Calculated properties

When rhombohedral ordered AlP₀.₈As₀.₂ (11-20) (R3m, no. 160) (5.9-Å-thick slab) is calculated with PET-OMAD-S+D3(BJ) (machine-learned potential), the surface energy is 1.28 J/m².
When CsCl-type MgRh (110) (Pm-3m, no. 221) (8.8-Å-thick slab) is calculated with MACE-MPA-0 (machine-learned potential), the surface energy is 1.47 J/m².
When the (110) surface of zinc-blende CdSe (F-43m) (6.6 Å film) is calculated with r2SCAN meta-GGA, the surface energy is 0.39 J/m².
We ran PET-MAD-S 1.6 (machine-learned potential) on monoclinic TiPdSi₂ (010) (P2₁/m, no. 11) (5.3-Å-thick slab) and found that its surface energy is 1.30 J/m².